Relaxed structures from a DFT study of Si substituting for Cu at the Σ5 (310)[001] symmetric tilt grain boundary in fcc Cu; one Si atom per 0.20 nm² of boundary, pulled along its normal at 0 K with the lateral lattice held, 40-site bicrystal 3.6 Å across at its narrowest with boundaries 12 Å apart

They can include metastable forms, forms that only their symmetry keeps from distorting, and reference structures, such as a clean host or a free molecule. Many lattices were held, and may come from another functional. Learned potentials proposed many of the starting structures, and made any amorphous part.

A periodic cell (38 Cu and 2 Si atoms), relaxed in r2SCAN with the lattice held, which leaves a tensile stress of 0.9 GPa along z:
40
Lattice="3.5828 0 0 0 5.6649 0 0 0 23.3143" pbc="T T T"
Si 0.894 0.885 0.007
Cu 2.686 4.763 0.009
Cu 0.894 3.115 1.159
Cu 2.686 1.404 1.517
Cu 0.894 5.375 2.078
Cu 2.685 3.705 2.722
Cu 0.894 1.96 3.316
Cu 2.685 0.287 3.836
Cu 0.894 4.259 4.398
Cu 2.685 2.546 4.996
Cu 0.894 0.841 5.563
Cu 2.685 4.822 6.11
Cu 0.894 3.117 6.677
Cu 2.685 1.404 7.275
Cu 0.894 5.376 7.836
Cu 2.685 3.703 8.357
Cu 0.894 1.957 8.951
Cu 2.685 0.289 9.595
Cu 0.894 4.261 10.156
Cu 2.686 2.549 10.513
Cu 0.894 0.903 11.66
Si 2.686 4.781 11.665
Cu 2.687 2.55 12.816
Cu 0.895 4.263 13.174
Cu 2.686 0.291 13.735
Cu 0.895 1.961 14.379
Cu 2.686 3.706 14.972
Cu 0.895 5.379 15.493
Cu 2.686 1.408 16.054
Cu 0.895 3.121 16.653
Cu 2.686 4.826 17.219
Cu 0.894 0.845 17.766
Cu 2.686 2.549 18.333
Cu 0.895 4.262 18.931
Cu 2.686 0.29 19.493
Cu 0.895 1.964 20.014
Cu 2.686 3.709 20.607
Cu 0.895 5.378 21.251
Cu 2.686 1.406 21.813
Cu 0.895 3.118 22.17

A periodic cell (38 Cu and 2 Si atoms), relaxed in r2SCAN with the lattice held, which leaves a tensile stress of 6.4 GPa along z:
40
Lattice="3.5828 0 0 0 5.6649 0 0 0 24.0137" pbc="T T T"
Si 0.895 0.842 0.008
Cu 2.685 4.736 0.01
Cu 0.891 3.068 1.183
Cu 2.683 1.35 1.585
Cu 0.891 5.337 2.143
Cu 2.682 3.666 2.812
Cu 0.89 1.938 3.413
Cu 2.681 0.264 3.96
Cu 0.89 4.243 4.531
Cu 2.681 2.536 5.148
Cu 0.89 0.838 5.726
Cu 2.681 4.821 6.296
Cu 0.889 3.124 6.875
Cu 2.681 1.417 7.49
Cu 0.89 5.396 8.063
Cu 2.681 3.722 8.61
Cu 0.89 1.994 9.21
Cu 2.682 0.323 9.879
Cu 0.892 4.311 10.439
Cu 2.682 2.592 10.839
Cu 0.893 0.926 12.022
Si 2.685 4.82 12.014
Cu 2.69 2.594 13.19
Cu 0.898 4.312 13.591
Cu 2.691 0.325 14.149
Cu 0.899 1.995 14.818
Cu 2.691 3.724 15.42
Cu 0.9 5.398 15.966
Cu 2.691 1.419 16.538
Cu 0.9 3.126 17.154
Cu 2.692 4.824 17.732
Cu 0.9 0.84 18.303
Cu 2.692 2.537 18.881
Cu 0.9 4.245 19.496
Cu 2.691 0.266 20.07
Cu 0.9 1.94 20.617
Cu 2.69 3.668 21.216
Cu 0.899 5.338 21.885
Cu 2.689 1.351 22.445
Cu 0.899 3.07 22.845

A periodic cell (38 Cu and 2 Si atoms), relaxed in r2SCAN with the lattice held, which leaves a tensile stress of 11.0 GPa along z:
40
Lattice="3.5828 0 0 0 5.6649 0 0 0 24.7131" pbc="T T T"
Si 0.898 0.831 0.005
Cu 2.691 4.741 0.015
Cu 0.892 3.042 1.208
Cu 2.683 1.319 1.652
Cu 0.89 5.314 2.209
Cu 2.681 3.643 2.903
Cu 0.889 1.928 3.509
Cu 2.68 0.252 4.079
Cu 0.889 4.236 4.665
Cu 2.68 2.534 5.298
Cu 0.888 0.843 5.889
Cu 2.68 4.829 6.478
Cu 0.888 3.137 7.069
Cu 2.68 1.435 7.701
Cu 0.888 5.419 8.287
Cu 2.68 3.744 8.859
Cu 0.89 2.029 9.463
Cu 2.681 0.36 10.157
Cu 0.891 4.354 10.714
Cu 2.682 2.631 11.159
Cu 0.897 0.931 12.366
Si 2.688 4.842 12.361
Cu 2.695 2.631 13.564
Cu 0.903 4.355 14.009
Cu 2.696 0.36 14.565
Cu 0.904 2.03 15.26
Cu 2.697 3.745 15.865
Cu 0.906 5.421 16.436
Cu 2.697 1.436 17.022
Cu 0.907 3.139 17.654
Cu 2.698 4.83 18.245
Cu 0.907 0.844 18.835
Cu 2.698 2.535 19.427
Cu 0.907 4.238 20.058
Cu 2.698 0.254 20.644
Cu 0.906 1.929 21.216
Cu 2.697 3.643 21.82
Cu 0.905 5.314 22.514
Cu 2.695 1.318 23.072
Cu 0.904 3.043 23.517

A periodic cell (38 Cu and 2 Si atoms), relaxed in r2SCAN with the lattice held, which leaves a tensile stress of 14.5 GPa along z:
40
Lattice="3.5828 0 0 0 5.6649 0 0 0 25.4126" pbc="T T T"
Si 0.898 0.825 0.003
Cu 0.886 3.022 1.231
Cu 2.678 1.288 1.716
Cu 0.885 5.289 2.286
Cu 2.676 3.619 2.997
Cu 0.884 1.916 3.601
Cu 2.675 0.24 4.199
Cu 0.883 4.227 4.8
Cu 2.674 2.53 5.447
Cu 0.883 0.844 6.051
Cu 2.675 4.832 6.661
Cu 0.884 3.146 7.265
Cu 2.676 1.449 7.912
Cu 0.885 5.436 8.513
Cu 2.677 3.76 9.11
Cu 0.887 2.056 9.715
Cu 2.679 0.386 10.427
Cu 0.89 4.386 10.995
Cu 2.681 2.653 11.48
Cu 0.901 0.916 12.723
Si 2.692 4.848 12.709
Cu 2.703 2.652 13.939
Cu 0.91 4.382 14.425
Cu 2.704 0.383 14.991
Cu 0.912 2.053 15.703
Cu 2.705 3.757 16.309
Cu 0.914 5.434 16.905
Cu 2.705 1.447 17.507
Cu 0.914 3.144 18.153
Cu 2.705 4.831 18.757
Cu 0.914 0.842 19.367
Cu 2.705 2.529 19.971
Cu 0.913 4.226 20.617
Cu 2.704 0.239 21.219
Cu 0.912 1.916 21.814
Cu 2.702 3.62 22.422
Cu 0.911 5.289 23.135
Cu 2.7 1.291 23.698
Cu 0.909 3.02 24.185
Cu 2.69 4.757 25.392

A periodic cell (38 Cu and 2 Si atoms), relaxed in r2SCAN with the lattice held, which leaves a tensile stress of 15.8 GPa along z:
40
Lattice="3.5828 0 0 0 5.6649 0 0 0 26.112" pbc="T T T"
Cu 0.894 2.812 1.428
Cu 2.685 0.968 1.772
Cu 0.892 5.059 2.689
Cu 2.684 3.384 3.245
Cu 0.893 1.718 3.801
Cu 2.684 0.06 4.459
Cu 0.893 4.026 5.091
Cu 2.684 2.348 5.727
Cu 0.893 0.679 6.323
Cu 2.685 4.677 6.948
Cu 0.894 2.999 7.568
Cu 2.686 1.318 8.217
Cu 0.895 5.316 8.816
Cu 2.686 3.648 9.429
Cu 0.896 1.956 10.048
Cu 2.687 0.301 10.751
Cu 0.897 4.295 11.317
Cu 2.688 2.586 11.842
Cu 0.898 0.866 12.938
Si 2.692 4.83 13.066
Cu 2.7 2.71 14.336
Cu 0.908 4.477 14.82
Cu 2.7 0.47 15.434
Cu 0.909 2.156 16.142
Cu 2.701 3.86 16.727
Cu 0.909 5.544 17.339
Cu 2.701 1.571 17.963
Cu 0.91 3.274 18.608
Cu 2.702 4.966 19.209
Cu 0.91 0.986 19.832
Cu 2.702 2.686 20.45
Cu 0.91 4.382 21.089
Cu 2.702 0.402 21.692
Cu 0.91 2.095 22.302
Cu 2.701 3.802 22.954
Cu 0.91 5.467 23.606
Cu 2.701 1.53 24.133
Cu 0.909 3.188 24.827
Cu 2.701 5.028 25.51
Si 0.907 0.974 25.979

A periodic cell (38 Cu and 2 Si atoms), relaxed in r2SCAN with the lattice held, which leaves a tensile stress of 15.1 GPa along z:
40
Lattice="3.5828 0 0 0 5.6649 0 0 0 26.2869" pbc="T T T"
Cu 0.887 2.78 1.433
Cu 2.678 0.928 1.772
Cu 0.884 5.001 2.673
Cu 2.676 3.317 3.237
Cu 0.883 1.641 3.781
Cu 2.675 5.638 4.432
Cu 0.883 3.929 5.068
Cu 2.674 2.243 5.695
Cu 0.883 0.566 6.285
Cu 2.675 4.553 6.907
Cu 0.883 2.861 7.531
Cu 2.676 1.177 8.162
Cu 0.885 5.167 8.756
Cu 2.676 3.483 9.369
Cu 0.887 1.789 10.016
Cu 2.678 0.131 10.654
Cu 0.888 4.071 11.193
Cu 2.681 2.428 11.885
Cu 0.891 0.61 12.535
Si 2.685 4.682 13.006
Cu 2.709 2.896 14.585
Cu 0.917 4.751 14.915
Cu 2.712 0.675 15.832
Cu 0.92 2.359 16.39
Cu 2.713 4.034 16.933
Cu 0.921 0.035 17.587
Cu 2.713 1.745 18.224
Cu 0.922 3.429 18.85
Cu 2.713 5.105 19.44
Cu 0.922 1.118 20.062
Cu 2.713 2.808 20.687
Cu 0.921 4.491 21.318
Cu 2.712 0.499 21.912
Cu 0.92 2.182 22.525
Cu 2.711 3.875 23.171
Cu 0.919 5.532 23.81
Cu 2.71 1.59 24.349
Cu 0.917 3.234 25.035
Cu 2.708 5.049 25.697
Si 0.913 0.98 26.157

A periodic cell (38 Cu and 2 Si atoms), relaxed in PBEsol with the lattice held, which leaves a tensile stress of 0.8 GPa along z:
40
Lattice="3.5692 0 0 0 5.6434 0 0 0 23.2259" pbc="T T T"
Si 0.895 0.865 -0.001
Cu 2.68 4.717 0
Cu 0.895 3.1 1.147
Cu 2.68 1.397 1.502
Cu 0.895 5.351 2.066
Cu 2.68 3.688 2.704
Cu 0.895 1.95 3.295
Cu 2.68 0.282 3.813
Cu 0.895 4.238 4.375
Cu 2.68 2.534 4.968
Cu 0.896 0.835 5.533
Cu 2.68 4.8 6.079
Cu 0.895 3.101 6.643
Cu 2.68 1.396 7.235
Cu 0.895 5.352 7.798
Cu 2.68 3.684 8.316
Cu 0.895 1.946 8.907
Cu 2.68 0.283 9.544
Cu 0.895 4.238 10.109
Cu 2.68 2.534 10.465
Cu 0.895 0.919 11.61
Si 2.68 4.771 11.612
Cu 2.68 2.536 12.76
Cu 0.895 4.24 13.116
Cu 2.68 0.285 13.68
Cu 0.895 1.948 14.318
Cu 2.68 3.686 14.908
Cu 0.895 5.354 15.427
Cu 2.68 1.398 15.989
Cu 0.895 3.103 16.581
Cu 2.68 4.803 17.146
Cu 0.895 0.837 17.692
Cu 2.68 2.536 18.256
Cu 0.895 4.241 18.848
Cu 2.679 0.285 19.411
Cu 0.895 1.953 19.93
Cu 2.679 3.692 20.519
Cu 0.895 5.355 21.156
Cu 2.679 1.401 21.723
Cu 0.895 3.105 22.078

A periodic cell (38 Cu and 2 Si atoms), relaxed in PBEsol with the lattice held, which leaves a tensile stress of 6.5 GPa along z:
40
Lattice="3.5692 0 0 0 5.6434 0 0 0 23.9227" pbc="T T T"
Si 0.887 0.826 0
Cu 0.887 3.06 1.172
Cu 2.672 1.349 1.57
Cu 0.888 5.319 2.134
Cu 2.672 3.654 2.795
Cu 0.887 1.933 3.392
Cu 2.672 0.264 3.937
Cu 0.887 4.227 4.511
Cu 2.672 2.528 5.12
Cu 0.887 0.837 5.697
Cu 2.672 4.805 6.266
Cu 0.887 3.114 6.843
Cu 2.672 1.415 7.452
Cu 0.887 5.378 8.025
Cu 2.672 3.708 8.57
Cu 0.887 1.987 9.167
Cu 2.672 0.323 9.829
Cu 0.887 4.293 10.392
Cu 2.672 2.582 10.79
Cu 0.887 0.95 11.961
Si 2.672 4.814 11.961
Cu 2.671 2.581 13.134
Cu 0.887 4.291 13.532
Cu 2.671 0.321 14.095
Cu 0.887 1.986 14.756
Cu 2.671 3.707 15.354
Cu 0.886 5.376 15.899
Cu 2.671 1.413 16.472
Cu 0.886 3.112 17.081
Cu 2.671 4.803 17.658
Cu 0.887 0.835 18.227
Cu 2.671 2.526 18.804
Cu 0.886 4.226 19.413
Cu 2.671 0.262 19.987
Cu 0.886 1.932 20.531
Cu 2.671 3.653 21.129
Cu 0.887 5.317 21.791
Cu 2.671 1.347 22.353
Cu 0.886 3.057 22.751
Cu 2.671 4.69 23.917

A periodic cell (38 Cu and 2 Si atoms), relaxed in PBEsol with the lattice held, which leaves a tensile stress of 11.2 GPa along z:
40
Lattice="3.5692 0 0 0 5.6434 0 0 0 24.6194" pbc="T T T"
Si 0.886 0.808 0.002
Cu 2.671 4.684 0.006
Cu 0.886 3.027 1.2
Cu 2.67 1.309 1.64
Cu 0.886 5.288 2.202
Cu 2.67 3.623 2.889
Cu 0.885 1.914 3.491
Cu 2.67 0.242 4.061
Cu 0.885 4.211 4.647
Cu 2.67 2.516 5.272
Cu 0.886 0.83 5.862
Cu 2.67 4.801 6.452
Cu 0.886 3.115 7.041
Cu 2.67 1.421 7.666
Cu 0.886 5.388 8.253
Cu 2.67 3.717 8.822
Cu 0.886 2.008 9.425
Cu 2.67 0.343 10.11
Cu 0.886 4.322 10.674
Cu 2.67 2.605 11.113
Cu 0.886 0.951 12.304
Si 2.67 4.827 12.312
Cu 2.672 2.605 13.509
Cu 0.886 4.324 13.948
Cu 2.671 0.344 14.514
Cu 0.886 2.01 15.199
Cu 2.671 3.719 15.8
Cu 0.887 5.39 16.37
Cu 2.671 1.423 16.957
Cu 0.886 3.117 17.582
Cu 2.671 4.802 18.171
Cu 0.886 0.833 18.761
Cu 2.671 2.518 19.35
Cu 0.886 4.213 19.976
Cu 2.671 0.245 20.562
Cu 0.886 1.916 21.133
Cu 2.671 3.625 21.734
Cu 0.887 5.29 22.42
Cu 2.671 1.31 22.983
Cu 0.886 3.029 23.423

A periodic cell (38 Cu and 2 Si atoms), relaxed in PBEsol with the lattice held, which leaves a tensile stress of 14.9 GPa along z:
40
Lattice="3.5692 0 0 0 5.6434 0 0 0 25.3162" pbc="T T T"
Si 0.885 0.8 -0.001
Cu 2.67 4.692 -0.001
Cu 0.885 3.009 1.223
Cu 2.67 1.282 1.704
Cu 0.885 5.267 2.277
Cu 2.67 3.6 2.981
Cu 0.885 1.901 3.583
Cu 2.669 0.229 4.18
Cu 0.885 4.199 4.781
Cu 2.67 2.509 5.421
Cu 0.885 0.829 6.023
Cu 2.67 4.8 6.632
Cu 0.885 3.12 7.236
Cu 2.67 1.429 7.874
Cu 0.885 5.399 8.477
Cu 2.67 3.726 9.072
Cu 0.885 2.028 9.675
Cu 2.669 0.361 10.38
Cu 0.885 4.345 10.951
Cu 2.67 2.618 11.432
Cu 0.886 0.93 12.653
Si 2.67 4.825 12.657
Cu 2.67 2.616 13.881
Cu 0.886 4.344 14.362
Cu 2.669 0.359 14.935
Cu 0.885 2.025 15.639
Cu 2.669 3.725 16.241
Cu 0.884 5.397 16.839
Cu 2.669 1.427 17.44
Cu 0.885 3.117 18.079
Cu 2.67 4.797 18.681
Cu 0.885 0.825 19.291
Cu 2.67 2.507 19.893
Cu 0.885 4.197 20.534
Cu 2.669 0.227 21.135
Cu 0.885 1.899 21.73
Cu 2.669 3.598 22.333
Cu 0.884 5.264 23.037
Cu 2.669 1.28 23.61
Cu 0.885 3.007 24.091

A periodic cell (38 Cu and 2 Si atoms), relaxed in PBEsol with the lattice held, which leaves a tensile stress of 17.6 GPa along z:
40
Lattice="3.5692 0 0 0 5.6434 0 0 0 26.013" pbc="T T T"
Cu 0.887 3.016 1.248
Cu 2.672 1.275 1.772
Cu 0.888 5.263 2.369
Cu 2.673 3.594 3.077
Cu 0.888 1.901 3.677
Cu 2.672 0.227 4.304
Cu 0.888 4.192 4.919
Cu 2.673 2.506 5.572
Cu 0.888 0.827 6.186
Cu 2.672 4.799 6.814
Cu 0.888 3.119 7.429
Cu 2.672 1.432 8.081
Cu 0.888 5.399 8.698
Cu 2.673 3.724 9.32
Cu 0.888 2.031 9.924
Cu 2.673 0.364 10.636
Cu 0.888 4.347 11.225
Cu 2.673 2.611 11.752
Cu 0.888 0.882 12.983
Si 2.673 4.796 13.004
Cu 2.672 2.611 14.256
Cu 0.888 4.353 14.78
Cu 2.673 0.366 15.379
Cu 0.887 2.036 16.086
Cu 2.671 3.727 16.686
Cu 0.887 5.402 17.311
Cu 2.671 1.436 17.927
Cu 0.888 3.122 18.582
Cu 2.673 4.801 19.194
Cu 0.887 0.83 19.823
Cu 2.672 2.509 20.436
Cu 0.888 4.196 21.088
Cu 2.672 0.228 21.707
Cu 0.888 1.904 22.328
Cu 2.673 3.596 22.932
Cu 0.889 5.263 23.643
Cu 2.673 1.278 24.232
Cu 0.888 3.015 24.758
Si 0.888 0.831 26.01
Cu 2.672 4.744 25.982

A periodic cell (38 Cu and 2 Si atoms), relaxed in PBEsol with the lattice held, which leaves a tensile stress of 18.6 GPa along z:
40
Lattice="3.5692 0 0 0 5.6434 0 0 0 26.3614" pbc="T T T"
Si 0.89 0.863 0.003
Cu 0.889 3.03 1.271
Cu 2.673 1.275 1.814
Cu 0.889 5.264 2.443
Cu 2.673 3.592 3.137
Cu 0.889 1.904 3.735
Cu 2.673 0.228 4.377
Cu 0.889 4.191 5
Cu 2.673 2.506 5.658
Cu 0.888 0.827 6.275
Cu 2.673 4.798 6.914
Cu 0.889 3.118 7.532
Cu 2.674 1.433 8.19
Cu 0.89 5.398 8.813
Cu 2.674 3.721 9.45
Cu 0.889 2.031 10.055
Cu 2.674 0.362 10.759
Cu 0.888 4.346 11.365
Cu 2.673 2.602 11.916
Cu 0.884 0.845 13.147
Si 2.67 4.771 13.184
Cu 2.672 2.604 14.45
Cu 0.887 4.358 14.996
Cu 2.672 0.368 15.622
Cu 0.888 2.04 16.317
Cu 2.672 3.727 16.917
Cu 0.887 5.404 17.557
Cu 2.672 1.441 18.181
Cu 0.888 3.127 18.839
Cu 2.672 4.806 19.457
Cu 0.888 0.836 20.096
Cu 2.672 2.516 20.713
Cu 0.888 4.201 21.371
Cu 2.673 0.237 21.994
Cu 0.888 1.914 22.632
Cu 2.672 3.603 23.236
Cu 0.888 5.274 23.941
Cu 2.672 1.29 24.547
Cu 0.888 3.033 25.098
Cu 2.674 4.787 26.335

A periodic cell (38 Cu and 2 Si atoms), relaxed in PBEsol with the lattice held, which leaves a tensile stress of 19.1 GPa along z:
40
Lattice="3.5692 0 0 0 5.6434 0 0 0 26.5356" pbc="T T T"
Si 0.888 0.887 -0.002
Cu 0.889 3.038 1.28
Cu 2.674 1.272 1.831
Cu 0.888 5.265 2.484
Cu 2.673 3.59 3.166
Cu 0.889 1.906 3.764
Cu 2.673 0.229 4.413
Cu 0.888 4.19 5.039
Cu 2.673 2.506 5.699
Cu 0.888 0.827 6.32
Cu 2.673 4.797 6.96
Cu 0.888 3.118 7.581
Cu 2.673 1.432 8.241
Cu 0.888 5.397 8.869
Cu 2.672 3.719 9.512
Cu 0.887 2.032 10.116
Cu 2.672 0.362 10.812
Cu 0.888 4.346 11.431
Cu 2.672 2.597 11.996
Cu 0.886 0.829 13.221
Si 2.671 4.759 13.269
Cu 2.672 2.605 14.547
Cu 0.888 4.368 15.103
Cu 2.672 0.377 15.747
Cu 0.888 2.051 16.432
Cu 2.673 3.736 17.029
Cu 0.888 5.413 17.678
Cu 2.673 1.451 18.304
Cu 0.889 3.137 18.964
Cu 2.673 4.816 19.585
Cu 0.889 0.846 20.226
Cu 2.673 2.526 20.846
Cu 0.889 4.211 21.507
Cu 2.674 0.247 22.134
Cu 0.889 1.926 22.777
Cu 2.674 3.613 23.382
Cu 0.89 5.283 24.078
Cu 2.674 1.3 24.693
Cu 0.89 3.048 25.261
Cu 2.671 4.819 26.48

A periodic cell (38 Cu and 2 Si atoms), relaxed in RPBE with the lattice held, which leaves a tensile stress of 1.1 GPa along z:
40
Lattice="3.6801 0 0 0 5.8187 0 0 0 23.9472" pbc="T T T"
Si 0.919 0.906 0.002
Cu 2.758 4.894 0.002
Cu 0.92 3.19 1.185
Cu 2.759 1.436 1.532
Cu 0.919 5.52 2.116
Cu 2.759 3.802 2.788
Cu 0.919 2.01 3.397
Cu 2.759 0.293 3.928
Cu 0.919 4.373 4.507
Cu 2.759 2.612 5.126
Cu 0.919 0.861 5.708
Cu 2.759 4.951 6.27
Cu 0.918 3.2 6.853
Cu 2.758 1.439 7.471
Cu 0.918 5.52 8.05
Cu 2.758 3.803 8.58
Cu 0.918 2.01 9.191
Cu 2.758 0.293 9.863
Cu 0.918 4.377 10.444
Cu 2.758 2.622 10.793
Cu 0.918 0.914 11.976
Si 2.758 4.903 11.976
Cu 2.759 2.618 13.158
Cu 0.918 4.373 13.506
Cu 2.759 0.289 14.089
Cu 0.919 2.006 14.762
Cu 2.759 3.799 15.371
Cu 0.919 5.516 15.903
Cu 2.759 1.435 16.481
Cu 0.919 3.196 17.1
Cu 2.759 4.947 17.682
Cu 0.919 0.857 18.244
Cu 2.759 2.608 18.826
Cu 0.92 4.369 19.445
Cu 2.76 0.289 20.024
Cu 0.919 2.006 20.554
Cu 2.76 3.798 21.164
Cu 0.92 5.516 21.837
Cu 2.76 1.431 22.419
Cu 0.92 3.186 22.767

A periodic cell (38 Cu and 2 Si atoms), relaxed in RPBE with the lattice held, which leaves a tensile stress of 5.4 GPa along z:
40
Lattice="3.6801 0 0 0 5.8187 0 0 0 24.6656" pbc="T T T"
Si 0.916 0.868 0.002
Cu 2.757 4.878 -0.001
Cu 0.916 3.144 1.21
Cu 2.756 1.383 1.598
Cu 0.916 5.482 2.181
Cu 2.756 3.763 2.879
Cu 0.916 1.989 3.495
Cu 2.756 0.269 4.054
Cu 0.916 4.358 4.645
Cu 2.756 2.603 5.28
Cu 0.916 0.86 5.875
Cu 2.757 4.952 6.462
Cu 0.917 3.209 7.057
Cu 2.757 1.453 7.693
Cu 0.917 5.541 8.285
Cu 2.757 3.822 8.842
Cu 0.917 2.048 9.458
Cu 2.757 0.328 10.157
Cu 0.917 4.428 10.74
Cu 2.756 2.667 11.128
Cu 0.917 0.935 12.337
Si 2.757 4.945 12.335
Cu 2.757 2.668 13.543
Cu 0.916 4.429 13.931
Cu 2.757 0.329 14.514
Cu 0.917 2.049 15.212
Cu 2.757 3.823 15.828
Cu 0.917 5.542 16.386
Cu 2.757 1.454 16.978
Cu 0.917 3.21 17.613
Cu 2.757 4.953 18.208
Cu 0.917 0.861 18.795
Cu 2.757 2.604 19.39
Cu 0.917 4.359 20.025
Cu 2.757 0.271 20.617
Cu 0.917 1.99 21.175
Cu 2.757 3.764 21.792
Cu 0.917 5.484 22.489
Cu 2.757 1.385 23.073
Cu 0.917 3.146 23.461

A periodic cell (38 Cu and 2 Si atoms), relaxed in RPBE with the lattice held, which leaves a tensile stress of 8.9 GPa along z:
40
Lattice="3.6801 0 0 0 5.8187 0 0 0 25.384" pbc="T T T"
Si 0.921 0.852 -0.002
Cu 0.92 3.116 1.233
Cu 2.761 1.348 1.661
Cu 0.921 5.456 2.247
Cu 2.76 3.737 2.97
Cu 0.92 1.975 3.591
Cu 2.759 0.254 4.175
Cu 0.92 4.346 4.782
Cu 2.76 2.595 5.433
Cu 0.92 0.857 6.04
Cu 2.76 4.952 6.649
Cu 0.92 3.213 7.258
Cu 2.76 1.463 7.91
Cu 0.921 5.555 8.516
Cu 2.76 3.834 9.1
Cu 0.921 2.073 9.72
Cu 2.76 0.353 10.443
Cu 0.921 4.461 11.028
Cu 2.76 2.694 11.458
Cu 0.921 0.923 12.698
Si 2.761 4.957 12.691
Cu 2.761 2.693 13.924
Cu 0.921 4.46 14.354
Cu 2.761 0.352 14.939
Cu 0.921 2.072 15.66
Cu 2.761 3.834 16.282
Cu 0.921 5.555 16.867
Cu 2.761 1.464 17.474
Cu 0.922 3.214 18.124
Cu 2.762 4.951 18.732
Cu 0.922 0.857 19.341
Cu 2.762 2.595 19.949
Cu 0.921 4.345 20.601
Cu 2.761 0.254 21.207
Cu 0.922 1.975 21.791
Cu 2.761 3.737 22.412
Cu 0.921 5.455 23.134
Cu 2.762 1.348 23.721
Cu 0.921 3.115 24.15
Cu 2.761 4.887 25.38

A periodic cell (38 Cu and 2 Si atoms), relaxed in RPBE with the lattice held, which leaves a tensile stress of 11.6 GPa along z:
40
Lattice="3.6801 0 0 0 5.8187 0 0 0 26.1024" pbc="T T T"
Si 0.918 0.867 -0.001
Cu 2.758 4.927 0.004
Cu 0.918 3.109 1.26
Cu 2.758 1.334 1.73
Cu 0.918 5.447 2.325
Cu 2.758 3.727 3.066
Cu 0.918 1.975 3.689
Cu 2.758 0.251 4.301
Cu 0.918 4.342 4.923
Cu 2.758 2.597 5.589
Cu 0.918 0.862 6.21
Cu 2.758 4.956 6.839
Cu 0.918 3.222 7.461
Cu 2.758 1.475 8.125
Cu 0.917 5.567 8.749
Cu 2.758 3.843 9.361
Cu 0.918 2.091 9.983
Cu 2.758 0.37 10.724
Cu 0.918 4.483 11.321
Cu 2.758 2.706 11.79
Cu 0.917 0.887 13.061
Si 2.758 4.948 13.051
Cu 2.758 2.705 14.311
Cu 0.918 4.479 14.783
Cu 2.758 0.367 15.377
Cu 0.918 2.088 16.117
Cu 2.758 3.839 16.74
Cu 0.918 5.564 17.35
Cu 2.758 1.471 17.976
Cu 0.918 3.218 18.64
Cu 2.758 4.953 19.26
Cu 0.918 0.858 19.892
Cu 2.758 2.594 20.512
Cu 0.918 4.34 21.177
Cu 2.758 0.247 21.801
Cu 0.919 1.971 22.412
Cu 2.758 3.723 23.035
Cu 0.918 5.443 23.775
Cu 2.759 1.331 24.371
Cu 0.918 3.107 24.841

A periodic cell (38 Cu and 2 Si atoms), relaxed in RPBE with the lattice held, which leaves a tensile stress of 13.4 GPa along z:
40
Lattice="3.6801 0 0 0 5.8187 0 0 0 26.8208" pbc="T T T"
Cu 0.915 3.115 1.287
Cu 2.755 1.326 1.801
Cu 0.915 5.44 2.427
Cu 2.755 3.72 3.166
Cu 0.915 1.977 3.784
Cu 2.755 0.25 4.427
Cu 0.915 4.338 5.068
Cu 2.755 2.596 5.745
Cu 0.915 0.863 6.376
Cu 2.756 4.958 7.029
Cu 0.915 3.225 7.658
Cu 2.756 1.482 8.337
Cu 0.916 5.57 8.978
Cu 2.756 3.843 9.621
Cu 0.915 2.101 10.239
Cu 2.756 0.381 10.976
Cu 0.916 4.497 11.606
Cu 2.756 2.706 12.118
Cu 0.916 0.82 13.439
Si 2.757 4.91 13.41
Cu 2.756 2.699 14.695
Cu 0.916 4.481 15.219
Cu 2.756 0.373 15.83
Cu 0.916 2.094 16.574
Cu 2.756 3.838 17.196
Cu 0.915 5.567 17.838
Cu 2.756 1.479 18.478
Cu 0.915 3.221 19.155
Cu 2.756 4.956 19.786
Cu 0.915 0.862 20.439
Cu 2.755 2.597 21.071
Cu 0.915 4.34 21.746
Cu 2.755 0.252 22.389
Cu 0.915 1.98 23.03
Cu 2.755 3.725 23.651
Cu 0.915 5.445 24.394
Cu 2.755 1.335 25.008
Cu 0.915 3.119 25.53
Si 0.916 0.909 26.817
Cu 2.755 4.999 26.799

A periodic cell (38 Cu and 2 Si atoms), relaxed in RPBE with the lattice held, which leaves a tensile stress of 13.8 GPa along z:
40
Lattice="3.6801 0 0 0 5.8187 0 0 0 27.0004" pbc="T T T"
Cu 0.917 3.114 1.295
Cu 2.757 1.317 1.819
Cu 0.917 5.433 2.463
Cu 2.756 3.712 3.194
Cu 0.917 1.972 3.811
Cu 2.756 0.245 4.462
Cu 0.916 4.33 5.106
Cu 2.757 2.589 5.786
Cu 0.917 0.856 6.421
Cu 2.756 4.951 7.077
Cu 0.917 3.217 7.712
Cu 2.757 1.476 8.391
Cu 0.916 5.562 9.035
Cu 2.756 3.835 9.685
Cu 0.916 2.096 10.304
Cu 2.755 0.373 11.035
Cu 0.916 4.489 11.677
Cu 2.757 2.694 12.199
Cu 0.919 0.795 13.519
Si 2.758 4.893 13.5
Cu 2.757 2.689 14.794
Cu 0.918 4.476 15.328
Cu 2.758 0.367 15.948
Cu 0.917 2.088 16.691
Cu 2.758 3.832 17.312
Cu 0.919 5.562 17.959
Cu 2.758 1.475 18.606
Cu 0.917 3.218 19.284
Cu 2.757 4.953 19.918
Cu 0.917 0.86 20.575
Cu 2.758 2.596 21.211
Cu 0.918 4.339 21.888
Cu 2.758 0.252 22.533
Cu 0.918 1.981 23.181
Cu 2.758 3.725 23.804
Cu 0.918 5.446 24.544
Cu 2.758 1.339 25.162
Cu 0.917 3.124 25.701
Si 0.914 0.922 26.993
Cu 2.753 5.021 26.961
